{"compound": "LaBiAl2O6", "space_group": "P-3m1", "method": "PBEsol", "cell volume per atom [Å^3/atom]": 13.1}